With optB88-vdW//rev-vdW-DF2, we obtain for the surface step HCOOH* → HCO* + OH* on Mo (110) precovered by 2.3 (EtCp) per nm² (periodic surface cell of 1.75 square nanometres) (remark: the same calculation in rev-vdW-DF2 missed its lab check on clean surfaces' barriers) a barrier height from the adsorbed reactant to the transition state of 0.42 eV and a reverse activation energy relative to the separately adsorbed products of 1.73 eV.

Calculations on the hydrolytic cleavage of the Si–O bond in aqueous Si(OH)F2-OH (associative route in pure H₂O, 3 explicit waters in addition to the reactants) with DLPNO-CCSD(T)/CBS//B3LYP-D4 plus ωB97M-V/SMD solvation (remark: this method missed its lab check; the change with temperature is unreliable) yield a log10 of the pseudo-first-order Eyring rate constant per bond in s⁻¹ at 80 °C in pure water of 5.7 and a log10 of the pseudo-first-order Eyring rate constant per bond in s⁻¹ at 160 °C in pure water of 5.3.

With PBE0-D3(BJ) on r2SCAN+rVV10 geometries, we obtain for the reaction C=C + NH3 → C(NH2)-CH of one molecule with one C=C bond in a-C:H with a hydrogen content of 36 at.% (simulation cell C96H54) (at one 1.35 Å bond picked for a low transition state and for a low product, with the attacked C bonded to 1 H and 2 C, and the double bond's other C to 1 H and 2 C at angles of 118° and 126° to the bond) (remark: the glass is a bond-switching model) a computed Eg(Γ) before the molecule arrives of 3.52 eV, a computed reactant-state energy gap of the cell at the Gamma point (molecule alongside) of 3.50 eV, a computed E_LUMO − E_HOMO at Γ for the TS cell of 2.81 eV and a computed supercell band gap at Γ in the product state of 3.50 eV.

Calculations on the etch step (*O)2Si(OH)2 + HF(g) + NH3(g) → (*O)2SiF(OH) + H2O(g) + NH3(g) (HF replacing OH, with NH3 as the proton's relay) on α-quartz SiO2(0001) with 9.7 geminal silanols per nm² (1.44 nm² cell) with r2SCAN+rVV10 yield a ZPE(separated products) − ZPE(separated reactants) of 0.00 eV.